Relaxed structures from a DFT study of SiHI2 adsorbed on Ni/Si-terminated NiSi(111) precovered with 8.6 CO per nm²

They can include metastable forms and reference structures, such as a clean host or a free molecule. Learned potentials proposed many of the starting structures, and made any amorphous part.

A slab (C10HI2Ni42O10Si49), relaxed in rev-vdW-DF2 with the first 51 atoms held:
114
Lattice="12.2077 0 0 -3.6401 9.4845 0 0 0 25" pbc="T T F"
Si 10.925 0.632 6
Si 5.643 3.794 6
Si 0.36 6.955 6
Ni 10.224 2.833 6.214
Ni 4.942 5.995 6.214
Ni -0.341 9.156 6.214
Si 5.426 0.475 6.349
Si 0.144 3.637 6.349
Si 7.069 6.798 6.349
Si 1.746 1.488 6.425
Si 8.671 4.65 6.425
Si 3.389 7.811 6.425
Ni 3.874 2.291 6.56
Ni -1.409 5.453 6.56
Ni 5.516 8.614 6.56
Si 8.455 1.331 6.774
Si 3.172 4.492 6.774
Si -2.11 7.654 6.774
Ni 6.365 2.25 7.511
Ni 1.083 5.412 7.511
Ni 8.008 8.573 7.511
Ni -0.119 1.743 7.78
Ni 6.806 4.905 7.78
Ni 1.523 8.066 7.78
Si 9.998 2.662 8.517
Si 4.716 5.824 8.517
Si -0.567 8.985 8.517
Ni 2.372 1.702 8.731
Ni 9.297 4.863 8.731
Ni 4.015 8.025 8.731
Si 6.102 0.357 8.942
Si 4.499 2.505 8.866
Si 0.82 3.518 8.942
Si -0.783 5.667 8.866
Si 7.745 6.68 8.942
Si 6.142 8.828 8.866
Ni 8.229 1.16 9.077
Ni 2.947 4.321 9.077
Ni -2.336 7.483 9.077
Si 0.603 0.2 9.291
Si 7.528 3.361 9.291
Si 2.246 6.522 9.291
Ni 10.721 1.119 10.028
Ni 5.438 4.28 10.028
Ni 0.156 7.441 10.028
Ni 4.236 0.612 10.296
Ni -1.046 3.773 10.296
Ni 5.879 6.934 10.296
Si 2.147 1.531 11.033
Si 9.072 4.692 11.033
Si 3.789 7.854 11.033
Ni 8.356 6.87 11.183
Ni 6.71 0.596 11.271
Ni 1.393 3.735 11.275
Si 8.866 1.394 11.36
Si 5.224 2.425 11.435
Si 3.563 4.561 11.355
Si -1.714 7.68 11.384
Si 6.872 8.71 11.43
Si -0.104 5.528 11.541
Ni 7.336 3.208 11.638
Ni 2.014 6.324 11.562
Ni -3.24 9.476 11.628
Si -0.306 2.223 11.846
Si 1.326 8.559 11.832
Si 6.521 5.414 11.867
Ni 2.871 0 12.569
Ni 3.304 2.646 12.609
Ni 9.764 3.107 12.612
Ni 4.995 8.945 12.627
Ni 4.336 6.31 12.728
Ni -2 5.735 12.836
Si 8.172 6.608 13.472
Si 6.528 0.389 13.596
Ni 5.988 2.644 13.822
Si 1.168 3.519 13.751
Si 0.992 0.453 13.918
Si 8.029 3.91 13.908
Si 4.254 4.305 13.9
Si 2.433 6.717 13.941
Si -1.06 7.559 13.869
Ni 7.475 8.819 13.872
Si 9.573 1.168 13.959
Ni 0.306 5.717 14.098
Si 3.983 1.268 14.201
Ni -0.577 2.057 14.202
Ni 1.098 8.58 14.229
Ni 6.225 5.41 14.267
Si 5.436 7.578 14.3
Si -1.388 4.149 14.416
C 8.097 0.143 14.553
C 2.835 3.252 14.559
C -1.928 8.635 15.254
O 3.179 2.165 15.419
C 9.248 4.48 15.522
O 4.659 8.57 15.478
C 6.244 2.43 15.573
C 7.477 8.339 15.599
C 2.87 6.345 15.742
C -0.035 5.979 15.853
C 1.198 8.777 16.011
C 6.144 5.414 16.067
O -1.847 8.616 16.448
Si -0.412 1.908 16.495
O 8.945 5.057 16.515
O 6.313 2.269 16.711
O 7.532 7.949 16.682
H 0.192 0.616 16.888
O 3.079 6.188 16.861
O -0.307 6.271 16.932
O 1.368 8.951 17.133
O 5.978 5.377 17.2
I 9.599 1.763 17.679
I 1.083 3.373 17.835

A slab (C10HI2Ni42O10Si49), relaxed in rev-vdW-DF2 with the first 51 atoms held:
114
Lattice="12.2077 0 0 -3.6401 9.4845 0 0 0 25" pbc="T T F"
Si 10.925 0.632 6
Si 5.643 3.794 6
Si 0.36 6.955 6
Ni 10.224 2.833 6.214
Ni 4.942 5.995 6.214
Ni -0.341 9.156 6.214
Si 5.426 0.475 6.349
Si 0.144 3.637 6.349
Si 7.069 6.798 6.349
Si 1.746 1.488 6.425
Si 8.671 4.65 6.425
Si 3.389 7.811 6.425
Ni 3.874 2.291 6.56
Ni -1.409 5.453 6.56
Ni 5.516 8.614 6.56
Si 8.455 1.331 6.774
Si 3.172 4.492 6.774
Si -2.11 7.654 6.774
Ni 6.365 2.25 7.511
Ni 1.083 5.412 7.511
Ni 8.008 8.573 7.511
Ni -0.119 1.743 7.78
Ni 6.806 4.905 7.78
Ni 1.523 8.066 7.78
Si 9.998 2.662 8.517
Si 4.716 5.824 8.517
Si -0.567 8.985 8.517
Ni 2.372 1.702 8.731
Ni 9.297 4.863 8.731
Ni 4.015 8.025 8.731
Si 6.102 0.357 8.942
Si 4.499 2.505 8.866
Si 0.82 3.518 8.942
Si -0.783 5.667 8.866
Si 7.745 6.68 8.942
Si 6.142 8.828 8.866
Ni 8.229 1.16 9.077
Ni 2.947 4.321 9.077
Ni -2.336 7.483 9.077
Si 0.603 0.2 9.291
Si 7.528 3.361 9.291
Si 2.246 6.522 9.291
Ni 10.721 1.119 10.028
Ni 5.438 4.28 10.028
Ni 0.156 7.441 10.028
Ni 4.236 0.612 10.296
Ni -1.046 3.773 10.296
Ni 5.879 6.934 10.296
Si 2.147 1.531 11.033
Si 9.072 4.692 11.033
Si 3.789 7.854 11.033
Ni 6.702 0.549 11.222
Ni 1.408 3.709 11.264
Ni 8.345 6.902 11.283
Si 8.837 1.334 11.356
Si 3.565 4.551 11.366
Si -0.08 5.557 11.437
Si -1.704 7.732 11.38
Si 5.207 2.371 11.472
Si 6.788 8.705 11.531
Ni 7.32 3.18 11.581
Ni 2.014 6.319 11.58
Ni -3.285 9.476 11.586
Si -0.347 2.196 11.825
Si 6.598 5.394 11.84
Si 1.284 8.577 11.885
Ni 9.77 3.124 12.484
Ni 2.801 0.051 12.637
Ni 3.33 2.674 12.692
Ni -1.956 5.782 12.655
Ni 4.44 6.313 12.674
Ni 4.889 8.967 12.841
Si 6.526 0.383 13.609
Si 1.071 3.502 13.592
Si 8.192 6.66 13.648
Si 2.498 6.928 13.744
Ni 5.849 2.591 13.817
Si 0.845 0.357 13.892
Si 4.358 4.362 13.868
Ni 0.398 5.724 13.921
Si -1.074 7.588 13.864
Si 9.29 1.3 13.956
Si 7.956 3.393 13.992
Ni 7.263 8.928 13.97
Ni -0.705 2.095 14.153
Si -1.512 4.275 14.224
Ni 6.412 5.261 14.184
Ni 0.979 8.555 14.246
Si 5.432 7.43 14.448
Si 3.379 1.385 14.646
C 2.579 3.123 14.592
C -2.606 7.123 15.011
O 3.273 4.237 15.162
C 5.03 2.073 15.491
C 9.295 3.983 15.549
C 1.917 0.565 15.656
C 0.663 5.559 15.678
C 7.419 8.785 15.753
C -0.577 2.26 15.94
C 6.482 5.02 15.953
C 0.863 8.632 16.041
O -2.591 6.868 16.191
H 2.947 7.451 16.429
O 5.326 2.199 16.631
Si 4.379 7.805 16.603
O 9.153 3.965 16.723
O 1.656 0.317 16.786
O 0.834 5.416 16.805
O 7.594 8.661 16.882
I 8.132 0.769 17.025
O -0.459 2.407 17.071
O 6.584 4.733 17.056
O 0.767 8.659 17.184
I 4.906 6.822 18.788

A slab (C10HI2Ni42O10Si49), relaxed in rev-vdW-DF2 with the first 51 atoms held:
114
Lattice="12.2077 0 0 -3.6401 9.4845 0 0 0 25" pbc="T T F"
Si 10.925 0.632 6
Si 5.643 3.794 6
Si 0.36 6.955 6
Ni 10.224 2.833 6.214
Ni 4.942 5.995 6.214
Ni -0.341 9.156 6.214
Si 5.426 0.475 6.349
Si 0.144 3.637 6.349
Si 7.069 6.798 6.349
Si 1.746 1.488 6.425
Si 8.671 4.65 6.425
Si 3.389 7.811 6.425
Ni 3.874 2.291 6.56
Ni -1.409 5.453 6.56
Ni 5.516 8.614 6.56
Si 8.455 1.331 6.774
Si 3.172 4.492 6.774
Si -2.11 7.654 6.774
Ni 6.365 2.25 7.511
Ni 1.083 5.412 7.511
Ni 8.008 8.573 7.511
Ni -0.119 1.743 7.78
Ni 6.806 4.905 7.78
Ni 1.523 8.066 7.78
Si 9.998 2.662 8.517
Si 4.716 5.824 8.517
Si -0.567 8.985 8.517
Ni 2.372 1.702 8.731
Ni 9.297 4.863 8.731
Ni 4.015 8.025 8.731
Si 6.102 0.357 8.942
Si 4.499 2.505 8.866
Si 0.82 3.518 8.942
Si -0.783 5.667 8.866
Si 7.745 6.68 8.942
Si 6.142 8.828 8.866
Ni 8.229 1.16 9.077
Ni 2.947 4.321 9.077
Ni -2.336 7.483 9.077
Si 0.603 0.2 9.291
Si 7.528 3.361 9.291
Si 2.246 6.522 9.291
Ni 10.721 1.119 10.028
Ni 5.438 4.28 10.028
Ni 0.156 7.441 10.028
Ni 4.236 0.612 10.296
Ni -1.046 3.773 10.296
Ni 5.879 6.934 10.296
Si 2.147 1.531 11.033
Si 9.072 4.692 11.033
Si 3.789 7.854 11.033
Ni 6.703 0.573 11.262
Ni 1.425 3.732 11.287
Ni 8.336 6.909 11.261
Si -1.723 7.706 11.328
Si 8.852 1.367 11.379
Si 3.584 4.543 11.391
Si -0.062 5.566 11.407
Si 6.844 8.721 11.436
Si 5.199 2.381 11.5
Ni 0.371 0.038 11.621
Ni 7.304 3.156 11.604
Ni 2.034 6.337 11.613
Si 6.592 5.381 11.839
Si -0.399 2.248 11.863
Si 1.354 8.569 11.871
Ni -0.816 9.424 12.542
Ni -1.941 5.786 12.604
Ni 4.498 6.321 12.636
Ni 3.274 2.608 12.682
Ni 9.687 3.159 12.657
Ni 4.977 8.904 12.691
Si 1.274 3.466 13.633
Si 8.094 6.643 13.588
Si 6.79 0.503 13.816
Si 0.989 0.659 13.824
Ni 0.537 5.763 13.814
Si 2.632 6.906 13.827
Si 9.55 1.119 13.917
Si -1.041 7.516 13.855
Ni 7.482 8.883 13.864
Ni 5.486 2.647 13.969
Si 7.772 3.403 14.005
Si 4.131 4.501 13.965
Ni 6.357 5.278 14.214
Si 3.759 1.126 14.275
Ni -0.657 2.273 14.26
Si -1.497 4.408 14.269
Ni 1.052 8.525 14.252
Si 5.418 7.551 14.443
C 9.716 6.454 14.492
C 8.072 1.385 14.954
C 2.564 3.972 15.057
O 9.945 5.411 15.433
C 2.242 0.935 15.493
C 8.027 8.622 15.543
O 7.991 2.65 15.557
C 0.478 5.678 15.601
C 5.408 2.502 15.77
C 6.802 5.308 15.953
C 0.889 8.587 16.048
C -0.64 2.416 16.054
O 2.503 3.698 16.229
H 3.177 8.804 16.376
O 1.969 0.91 16.645
Si 4.469 8.121 16.594
O 8.401 8.376 16.604
O 0.445 5.643 16.749
O 5.313 2.434 16.913
O 7.246 5.339 17.01
O -0.605 2.605 17.183
O 0.721 8.647 17.181
I 3.885 6.071 17.829
I 9.28 0.142 18.148

A slab (C10HI2Ni42O10Si49), relaxed in rev-vdW-DF2 with the first 51 atoms held:
114
Lattice="12.2077 0 0 -3.6401 9.4845 0 0 0 25" pbc="T T F"
Si 10.925 0.632 6
Si 5.643 3.794 6
Si 0.36 6.955 6
Ni 10.224 2.833 6.214
Ni 4.942 5.995 6.214
Ni -0.341 9.156 6.214
Si 5.426 0.475 6.349
Si 0.144 3.637 6.349
Si 7.069 6.798 6.349
Si 1.746 1.488 6.425
Si 8.671 4.65 6.425
Si 3.389 7.811 6.425
Ni 3.874 2.291 6.56
Ni -1.409 5.453 6.56
Ni 5.516 8.614 6.56
Si 8.455 1.331 6.774
Si 3.172 4.492 6.774
Si -2.11 7.654 6.774
Ni 6.365 2.25 7.511
Ni 1.083 5.412 7.511
Ni 8.008 8.573 7.511
Ni -0.119 1.743 7.78
Ni 6.806 4.905 7.78
Ni 1.523 8.066 7.78
Si 9.998 2.662 8.517
Si 4.716 5.824 8.517
Si -0.567 8.985 8.517
Ni 2.372 1.702 8.731
Ni 9.297 4.863 8.731
Ni 4.015 8.025 8.731
Si 6.102 0.357 8.942
Si 4.499 2.505 8.866
Si 0.82 3.518 8.942
Si -0.783 5.667 8.866
Si 7.745 6.68 8.942
Si 6.142 8.828 8.866
Ni 8.229 1.16 9.077
Ni 2.947 4.321 9.077
Ni -2.336 7.483 9.077
Si 0.603 0.2 9.291
Si 7.528 3.361 9.291
Si 2.246 6.522 9.291
Ni 10.721 1.119 10.028
Ni 5.438 4.28 10.028
Ni 0.156 7.441 10.028
Ni 4.236 0.612 10.296
Ni -1.046 3.773 10.296
Ni 5.879 6.934 10.296
Si 2.147 1.531 11.033
Si 9.072 4.692 11.033
Si 3.789 7.854 11.033
Ni 8.355 6.87 11.183
Ni 6.71 0.596 11.271
Ni 1.393 3.735 11.275
Si 8.866 1.394 11.36
Si 5.224 2.425 11.435
Si 3.562 4.561 11.355
Si -1.714 7.681 11.383
Si 6.872 8.71 11.43
Si -0.105 5.528 11.539
Ni 7.336 3.208 11.638
Ni 2.013 6.324 11.564
Ni -3.24 9.476 11.628
Si -0.306 2.222 11.845
Si 1.326 8.559 11.833
Si 6.521 5.414 11.867
Ni 2.87 0 12.569
Ni 3.305 2.646 12.609
Ni 9.763 3.107 12.613
Ni 4.995 8.945 12.627
Ni 4.336 6.31 12.729
Ni -1.999 5.734 12.835
Si 8.173 6.606 13.473
Si 6.529 0.39 13.597
Si 1.168 3.517 13.75
Ni 5.987 2.645 13.822
Si 0.992 0.451 13.92
Si 8.029 3.909 13.908
Si 4.254 4.306 13.9
Si 2.434 6.719 13.942
Si -1.058 7.558 13.866
Ni 7.475 8.819 13.872
Si 9.573 1.168 13.959
Ni 0.309 5.714 14.093
Si 3.982 1.268 14.201
Ni -0.576 2.056 14.202
Ni 1.098 8.582 14.23
Ni 6.225 5.409 14.267
Si 5.435 7.578 14.301
Si -1.387 4.148 14.414
C 8.098 0.143 14.553
C 2.835 3.253 14.56
C -1.929 8.629 15.254
O 3.179 2.165 15.42
C 9.251 4.48 15.522
O 4.659 8.57 15.478
C 6.241 2.429 15.573
C 7.475 8.338 15.599
C 2.869 6.345 15.743
C -0.026 5.977 15.849
C 1.196 8.775 16.012
C 6.144 5.413 16.067
O -1.85 8.605 16.448
Si -0.408 1.906 16.495
O 8.948 5.055 16.517
O 6.311 2.269 16.711
O 7.528 7.947 16.683
H 0.196 0.611 16.885
O 3.08 6.19 16.862
O -0.289 6.265 16.931
O 1.365 8.946 17.134
O 5.98 5.375 17.2
I 9.601 1.758 17.678
I 1.084 3.365 17.844

A slab (C10HI2Ni42O10Si49), relaxed in rev-vdW-DF2 with the first 51 atoms held:
114
Lattice="12.2077 0 0 -3.6401 9.4845 0 0 0 25" pbc="T T F"
Si 10.925 0.632 6
Si 5.643 3.794 6
Si 0.36 6.955 6
Ni 10.224 2.833 6.214
Ni 4.942 5.995 6.214
Ni -0.341 9.156 6.214
Si 5.426 0.475 6.349
Si 0.144 3.637 6.349
Si 7.069 6.798 6.349
Si 1.746 1.488 6.425
Si 8.671 4.65 6.425
Si 3.389 7.811 6.425
Ni 3.874 2.291 6.56
Ni -1.409 5.453 6.56
Ni 5.516 8.614 6.56
Si 8.455 1.331 6.774
Si 3.172 4.492 6.774
Si -2.11 7.654 6.774
Ni 6.365 2.25 7.511
Ni 1.083 5.412 7.511
Ni 8.008 8.573 7.511
Ni -0.119 1.743 7.78
Ni 6.806 4.905 7.78
Ni 1.523 8.066 7.78
Si 9.998 2.662 8.517
Si 4.716 5.824 8.517
Si -0.567 8.985 8.517
Ni 2.372 1.702 8.731
Ni 9.297 4.863 8.731
Ni 4.015 8.025 8.731
Si 6.102 0.357 8.942
Si 4.499 2.505 8.866
Si 0.82 3.518 8.942
Si -0.783 5.667 8.866
Si 7.745 6.68 8.942
Si 6.142 8.828 8.866
Ni 8.229 1.16 9.077
Ni 2.947 4.321 9.077
Ni -2.336 7.483 9.077
Si 0.603 0.2 9.291
Si 7.528 3.361 9.291
Si 2.246 6.522 9.291
Ni 10.721 1.119 10.028
Ni 5.438 4.28 10.028
Ni 0.156 7.441 10.028
Ni 4.236 0.612 10.296
Ni -1.046 3.773 10.296
Ni 5.879 6.934 10.296
Si 2.147 1.531 11.033
Si 9.072 4.692 11.033
Si 3.789 7.854 11.033
Ni 1.429 3.707 11.178
Ni 6.664 0.588 11.317
Si 8.829 1.386 11.331
Ni 8.357 6.899 11.297
Si 5.153 2.413 11.43
Si 3.557 4.527 11.374
Si -1.689 7.718 11.398
Si 6.852 8.729 11.435
Si -0.044 5.519 11.535
Ni 2.04 6.324 11.536
Ni 0.389 0.009 11.609
Ni 7.299 3.21 11.575
Si -0.335 2.238 11.866
Si 6.566 5.398 11.87
Si 1.321 8.539 11.87
Ni 9.673 3.076 12.625
Ni 4.426 6.28 12.577
Ni 4.97 8.978 12.616
Ni 2.851 0.032 12.69
Ni -1.967 5.768 12.677
Ni 3.252 2.675 12.786
Si 1.241 3.61 13.51
Si 6.359 0.443 13.703
Ni 5.737 2.642 13.665
Si 8.209 6.622 13.651
Si 0.941 0.58 13.793
Si 2.437 6.635 13.828
Ni 7.389 8.963 13.845
Si -1.118 7.605 13.93
Si 7.805 3.537 13.978
Si 4.202 4.356 13.98
Si 9.39 1.279 14.14
Ni 0.239 5.706 14.121
Ni -0.594 2.23 14.223
Ni 6.295 5.363 14.246
Si 5.475 7.52 14.196
Ni 1.044 8.407 14.23
Si -1.626 4.305 14.315
Si 3.983 1.231 14.404
C 4.328 9.473 14.48
C -2.702 7.23 15.049
C 3.174 5.413 15.267
O 4.587 8.404 15.377
C 9.128 4.222 15.589
C 7.372 8.903 15.63
C 0.139 5.612 15.919
C 8.977 1.672 15.982
C -0.454 2.387 16.001
C 6.272 5.605 16.036
C 1.459 8.358 15.976
O 9.468 7.061 16.242
O 3.101 5.501 16.458
Si 3.337 1.812 16.605
H 2.426 2.995 16.583
O 8.852 4.463 16.714
O 7.355 8.878 16.781
O 1.871 8.291 17.044
O 8.668 1.497 17.078
O -0.362 2.518 17.139
O 0.092 5.571 17.066
O 6.23 5.887 17.145
I 2.181 0.046 17.846
I 5.389 2.467 17.791

A slab (C10Ni42O10Si48), relaxed in rev-vdW-DF2 with the first 51 atoms held:
110
Lattice="12.2077 0 0 -3.6401 9.4845 0 0 0 25" pbc="T T F"
Si 10.925 0.632 6
Si 5.643 3.794 6
Si 0.36 6.955 6
Ni 10.224 2.833 6.214
Ni 4.942 5.995 6.214
Ni -0.341 9.156 6.214
Si 5.426 0.475 6.349
Si 0.144 3.637 6.349
Si 7.069 6.798 6.349
Si 1.746 1.488 6.425
Si 8.671 4.65 6.425
Si 3.389 7.811 6.425
Ni 3.874 2.291 6.56
Ni -1.409 5.453 6.56
Ni 5.516 8.614 6.56
Si 8.455 1.331 6.774
Si 3.172 4.492 6.774
Si -2.11 7.654 6.774
Ni 6.365 2.25 7.511
Ni 1.083 5.412 7.511
Ni 8.008 8.573 7.511
Ni -0.119 1.743 7.78
Ni 6.806 4.905 7.78
Ni 1.523 8.066 7.78
Si 9.998 2.662 8.517
Si 4.716 5.824 8.517
Si -0.567 8.985 8.517
Ni 2.372 1.702 8.731
Ni 9.297 4.863 8.731
Ni 4.015 8.025 8.731
Si 6.102 0.357 8.942
Si 4.499 2.505 8.866
Si 0.82 3.518 8.942
Si -0.783 5.667 8.866
Si 7.745 6.68 8.942
Si 6.142 8.828 8.866
Ni 8.229 1.16 9.077
Ni 2.947 4.321 9.077
Ni -2.336 7.483 9.077
Si 0.603 0.2 9.291
Si 7.528 3.361 9.291
Si 2.246 6.522 9.291
Ni 10.721 1.119 10.028
Ni 5.438 4.28 10.028
Ni 0.156 7.441 10.028
Ni 4.236 0.612 10.296
Ni -1.046 3.773 10.296
Ni 5.879 6.934 10.296
Si 2.147 1.531 11.033
Si 9.072 4.692 11.033
Si 3.789 7.854 11.033
Ni 1.432 3.712 11.164
Ni 6.682 0.579 11.291
Si 8.836 1.384 11.336
Ni 8.348 6.902 11.322
Si 3.555 4.531 11.369
Si -1.697 7.722 11.377
Si 6.847 8.73 11.437
Si 5.165 2.398 11.461
Si -0.051 5.526 11.501
Ni 0.385 0.008 11.601
Ni 7.307 3.209 11.571
Ni 2.028 6.335 11.573
Si -0.333 2.237 11.858
Si 6.576 5.395 11.878
Si 1.326 8.555 11.87
Ni 2.883 0.039 12.638
Ni 9.68 3.074 12.631
Ni 4.436 6.282 12.579
Ni 4.971 8.977 12.627
Ni -1.965 5.775 12.662
Ni 3.256 2.658 12.786
Si 1.251 3.608 13.482
Si 6.368 0.444 13.702
Ni 5.74 2.651 13.696
Si 8.253 6.608 13.72
Si 0.988 0.6 13.762
Ni 7.409 8.964 13.843
Si 2.497 6.68 13.878
Si -1.089 7.612 13.859
Si 7.827 3.533 13.984
Si 4.196 4.359 13.954
Ni 0.297 5.723 14.043
Si 9.406 1.289 14.162
Ni -0.576 2.224 14.22
Si 5.493 7.514 14.211
Ni 1.037 8.414 14.222
Si -1.58 4.313 14.287
Ni 6.301 5.347 14.259
Si 3.965 1.302 14.5
C 4.344 9.482 14.483
C -2.611 7.317 15.073
C 3.157 5.363 15.275
O 4.604 8.413 15.385
C 9.217 4.311 15.598
C 7.387 8.894 15.628
C 0.169 5.606 15.839
C 8.943 1.745 15.988
C -0.272 2.314 15.983
C 1.177 8.501 16.014
C 6.208 5.383 16.06
O -2.562 7.259 16.273
O 3.052 5.351 16.466
O 8.957 4.597 16.712
O 7.378 8.86 16.778
O 0.106 5.537 16.983
O 8.578 1.61 17.073
O -0.013 2.377 17.099
O 1.361 8.541 17.145
O 6.106 5.425 17.2
